First-principles data

We ran BEEF-vdW on Mg substituting for Cd in cubic perovskite CsCdF3 (Pm-3m) (1 in 7) (remark: doubtful: it includes the strain energy of another functional's geometry) and found that its substitution energy is -3.69 eV.

When a Re dopant on a W site (Re_W) in W3Ti (R-3m) (substitution level 1/24) is calculated with r²SCAN, the substitution energy is -0.64 eV.

We ran r²SCAN on a Bi dopant on a Pt site (Bi_Pt) (site 3 of 3) in tetragonal AlPt3 (P4/mbm) (substitution level 1/24) (remark: doubtful: a label or description may not fit the structure that was computed) and found that its substitution energy is 1.52 eV.

We ran r²SCAN on a Ni dopant on a Ge site (Ni_Ge) (site 1 of 2) in Y8Ge5Te (I-4) (substitution level 1/10) and found that its substitution energy is 1.85 eV.

We ran HSE06 on Bi substituting for Mg (site 1 of 3) in wadsleyite (Mg2SiO4) (Imma) (1 in 8) and found that its substitution energy is 8.23 eV.

We ran LDA on Tl substituting for Sn in Cd3SnSe4 (I-42m) (1 in 4) (remark: doubtful: it includes the strain energy of another functional's geometry) and found that its substitution energy is 0.03 eV.

When a Sc dopant on a Ta site (Sc_Ta) in NiTa3 (Pm-3n) (substitution level 1/24) is calculated with r²SCAN, the substitution energy is 0.17 eV.

When a Se dopant on a P site (Se_P) (site 4 of 8) in TlP5 (Pmc2_1) (substitution level 1/20) is calculated with r²SCAN, the substitution energy is 0.25 eV.

We ran HSE06 on substitutional Re on the Sn site in fluorite-type PtSn$_2$ (sublattice concentration 1/16) (remark: doubtful) and found that its substitution energy is 2.92 eV.

When an Al dopant on a Sn site (Al_Sn) in SnGa2La2 (P4/mbm) (substitution level 1/6) is calculated with HSE06, the substitution energy is 0.60 eV.

We ran GGA-PBEsol on a Ta dopant on a Nb site (Ta_Nb) in NbTiCN (I4_1md) (substitution level 1/8) and found that its substitution energy is -0.11 eV.

We ran PET-MAD-S 1.6 (machine-learned potential) on a S dopant on a Te site (S_Te) (site 1 of 2) in Sn2SrTe3 (C2/m) (substitution level 1/15) and found that its substitution energy is -0.43 eV.

When a Pt dopant on an Ag site (Pt_Ag) in Al2AgSc2 (P4/mbm) (substitution level 1/6) is calculated with r²SCAN, the substitution energy is -2.09 eV.

When Cd substituting for Zn (site 2 of 2) in Zn3Sn2O7 (Cmc21) (1 in 12) is calculated with GGA-PBEsol, the substitution energy is 0.80 eV.

We ran r²SCAN+D3(BJ)-ATM on a Ba dopant on a Ra site (Ba_Ra) in OsYRa2O6 (Fm-3m) (substitution level 1/8) (remark: not the ground state) and found that its substitution energy is -0.34 eV.

When a Pb dopant on an In site (Pb_In) (site 6 of 6) in In3P2Sb (Cm) (substitution level 1/18) is calculated with r²SCAN+SOC (remark: doubtful), the substitution energy is 1.33 eV.